{"compound": "Cs2KSb", "space_group": "F-43m", "method": "HSE06 with spin-orbit coupling where it matters, averaged at 300 K", "average hole effective mass (HSE06) [m₀]": 0.98}
{"compound": "ordered In0.5Al0.5O", "space_group": "#166", "method": "r2SCAN meta-GGA", "average volume per atom [A^3/atom]": 11.7}
{"compound": "BaGe2Te5", "space_group": "#227", "method": "r2SCAN+rVV10", "formation enthalpy [eV per atom]": -0.52}
{"compound": "ZnSiSb2", "space_group": "I-42d", "system": "carriers: holes", "method": "PBEsol, with HSE06's band energies", "full-matrix-element hole mobility along the axis where it is largest [cm²/(V s)]": 1600, "ab-plane hole mobility μh for tetragonal, trigonal or hexagonal symmetry [cm²/(V s)]": 1200, "c-axis hole mobility (tetragonal, trigonal or hexagonal crystal) [cm²/(V s)]": 1600, "p-type weighted mobility μp(md*/m0)^(3/2) [cm²/(V s)]": 220, "momentum relaxation time τm for holes [fs]": 240, "abs(S) at nh = 10¹⁸ cm⁻³ (same model) [μV/K]": 320}
{"compound": "ordered CuInSe1.5S0.5", "space_group": "#5", "method": "Boltzmann equation in the hybrid HSE06", "κC/(κP + κC) at 300 K (phonon BTE, HSE06) [%]": 1.84, "anisotropy factor κ_lat(max)/κ_lat(min) at T = 300 K from the BTE with the HSE06 hybrid functional": 1.15, "lowest directional lattice thermal conductivity at 300 K from the Boltzmann transport equation with HSE06 [W/mK]": 5.29, "mean relative phonon linewidth at 300 K (BTE, HSE06) [%]": 3.06, "κl,avg (HSE06, T = 300 K) [W/mK]": 5.6}
{"compound": "Sc12C5S7", "space_group": "#10", "system": "(10-1) surface", "method": "r2SCAN meta-GGA", "surface energy σ [J/m^2]": 0.92}
{"compound": "ordered In0.25Ga0.75N", "space_group": "#8", "method": "AMSET without the carriers' screening of phonons (r2SCAN's bands fitted to HSE06's, with spin-orbit coupling)", "relative contribution of polar optical phonons to hole scattering in the pure crystal at 600 K [%]": 91, "ratio of the maximum p-type power factor along the best axis to the worst-axis power factor at the same carrier concentration (AMSET, 600 K)": 1.4, "(S²σ)_max for hole doping along the highest-PF axis (AMSET, T = 600 K) [μW/(cm K²)]": 12.9, "σ (p = 10¹⁹ cm⁻³, 600 K, AMSET) [S/cm]": 13, "hole drift mobility μ computed using AMSET at a carrier density of 10¹⁹ cm⁻³ and 600 K [cm²/(V s)]": 8}
{"compound": "ScNiZn", "space_group": "#63", "method": "r2SCAN meta-GGA", "smallest principal value of the phonon-limited resistivity tensor at 300 K [μΩ cm]": 11.61, "ratio of the resistivity along the least conductive direction to that along the most conductive": 2.01, "phonon-limited resistivity at 77 K from the Ziman formula (r2SCAN) [μΩ cm]": 2.45, "r2SCAN phonon-limited TCR at 300 K [% per K]": 0.367, "Drude relaxation time at 300 K (r2SCAN) [fs]": 12.4, "unscreened plasma frequency ωp from the r²SCAN functional [eV]": 4.79}
{"compound": "Cu3SnO4", "space_group": "#12", "method": "r2SCAN+U", "largest local moment [μ_B]": 0.68, "Js [T]": 0.00, "min(E_non-FM) − EFM [meV per magnetic atom]": -5}
{"compound": "CsTlZnSiTe4", "space_group": "#15", "system": "(10-2) surface", "method": "r2SCAN meta-GGA", "surface energy σ [J/m^2]": 0.14}
{"compound": "ZnBe2O3", "space_group": "Cmc21", "system": "(010) surface", "method": "r2SCAN meta-GGA", "surface energy σ [J/m^2]": 1.33}
{"compound": "KCaI3", "space_group": "#161", "method": "r2SCAN meta-GGA", "average volume per atom [A^3/atom]": 44.1}
{"compound": "AlSnAsO6", "space_group": "#149", "method": "r2SCAN meta-GGA", "density [g cm⁻³]": 5.94, "formation energy ΔEcp relative to the most competing phases [meV/atom]": 14, "cohesive energy (E_coh) [eV per atom]": 5.03}
{"compound": "Li11Ga2Al7", "space_group": "#166", "method": "r2SCAN, from the optical spectrum", "free-carrier plasma energy [eV]": 3.91}
{"compound": "NaBa4Y2B8O18Cl3", "space_group": "P42nm", "method": "r2SCAN meta-GGA", "density [g cm⁻³]": 3.79, "cohesive energy (E_coh) [eV per atom]": 6.32}
{"compound": "Mg2BeSiB2C2", "space_group": "P3m1", "method": "r2SCAN meta-GGA", "density [g cm⁻³]": 2.85, "formation energy ΔEcp relative to the most competing phases [meV/atom]": 104, "cohesive energy (E_coh) [eV per atom]": 5.07, "DOS at the Fermi level [per eV per atom]": 0.09}
{"compound": "ErBO3", "space_group": "P-1", "system": "(-111) surface", "method": "r2SCAN meta-GGA", "surface energy σ [J/m^2]": 1.17}
{"compound": "HgAsP", "space_group": "#160", "method": "ensemble Monte Carlo (on r2SCAN's valleys corrected by HSE06)", "remark": "with imaginary phonons left out, with couplings borrowed from higher states", "drop in electron drift velocity from its peak to its value at twice the peak field [%]": 3, "peak drift velocity vp of electrons [10⁷ cm/s]": 0.56, "electric field to reach 90% of the maximum electron drift velocity [kV/cm]": 33, "MC-simulated electron mobility μn along the applied field [cm²/(V s)]": 420, "average electron energy at 100 kV/cm [eV]": 0.312, "average electron velocity over the first 50 nm at 100 kV/cm [10⁷ cm/s]": 0.92}
{"compound": "Sc3ON", "space_group": "#148", "system": "(01-12) surface", "method": "r2SCAN meta-GGA", "surface energy σ [J/m^2]": 1.40}
{"compound": "wurtzite BeS", "system": "temperature: 300, grain: 20", "method": "r2SCAN+rVV10", "lattice thermal conductivity along the most conductive direction at 300 K (BTE, r2SCAN) [W/mK]": 130.07, "direction-averaged phonon thermal conductivity of the isotopically pure crystal at 300 K from the Boltzmann transport equation with r2SCAN [W/mK]": 137.40, "four-phonon (4ph) share of scattering among the phonons responsible for heat transport at 300 K from the Peierls–Boltzmann equation in r2SCAN [%]": 5.0, "cutoff MFP giving half of the total lattice thermal conductivity at 300 K by the BTE with the r2SCAN meta-GGA [nm]": 171.1, "κL along a at 300 K (BTE, r2SCAN) [W/mK]": 130.07, "lattice thermal conductivity along the b axis at 300 K (BTE, r2SCAN) [W/mK]": 130.07}
{"compound": "LiMgTi2TaC2O3", "space_group": "P63mc", "method": "r2SCAN meta-GGA", "average volume per atom [A^3/atom]": 10.2}
{"compound": "KBaPbTaO6", "space_group": "#216", "method": "HSE06 hybrid DFT", "computed electronic band gap [eV]": 3.23}
{"compound": "CaNi3B", "space_group": "#221", "method": "r2SCAN meta-GGA", "formation enthalpy [eV per atom]": -0.18}
{"compound": "KNdO2", "space_group": "P63/mmc", "method": "HSE06 hybrid DFT", "remark": "4f levels left out", "computed minimum vertical gap between the valence and conduction bands [eV]": 5.26}
{"compound": "PbTh2O2", "space_group": "#139", "method": "r2SCAN meta-GGA", "net magnetization [Bohr magnetons per atom]": 0.00}
{"compound": "CaCuPt2O6", "space_group": "#65", "method": "HSE06 hybrid DFT", "computed electronic band gap [eV]": 2.02}
{"compound": "InGa18AlN20", "space_group": "Pmm2", "system": "temperature: 300, bands: hse06, carriers: holes, doping: 19", "method": "perturbation theory (r2SCAN)", "high-frequency dielectric constant ε∞ used in the AMSET calculation": 5.5}
{"compound": "MoO3", "space_group": "C2/m", "system": "gap: G0W0", "method": "G0W0 from r2SCAN", "minimum vertical gap from one-shot GW before the excitonic correction [eV]": 5.13}
{"compound": "WBO3", "space_group": "#167", "system": "temperature: 300", "method": "Boltzmann equation in r2SCAN+U", "remark": "without scattering by spins", "κl,avg at T = 300 K from r²SCAN+U [W/mK]": 35.2, "lowest directional κL at 300 K (r2SCAN+U, phonon BTE) [W/mK]": 33.56, "ratio of maximum to minimum directional lattice thermal conductivity at 300 K from the Boltzmann transport equation with r2SCAN+U": 1.07}
{"compound": "Pa3Ge", "space_group": "#221", "method": "DFT (PBEsol)", "K0 [GPa]": 120}
{"compound": "MnAl2GeO6", "space_group": "R3", "method": "r2SCAN+U", "formation enthalpy [eV per atom]": -2.64}
{"compound": "AlOF", "space_group": "#31", "method": "DD-r2SCANH", "computed electronic band gap [eV]": 9.20}